According to r2SCAN meta-GGA, LiGaSiO4 (C2/m) has a ΔE$_f$ of -2.5 eV per atom.

At the PBE0@PBE level, ZrI4 (P-43m) (+1% biaxial strain in the (001) plane) shows a calculated minimum direct band gap of 4.657 eV.

According to DFT (PBEsol), orthorhombic Sn$_2$GeC (Pmm2, orthorhombic) has a N(E) within ~0.2 eV of E$_F$ of 0.301 states/eV per atom and a Fermi-surface average of v$_F$ of 7.353 10⁵ m/s.

At the PET-OMAD-S (machine-learned potential) level, YSc2Ga3N6 (C2/m) shows a lowest zone-centre optic mode frequency (negative when imaginary) of -170.5 cm^-1.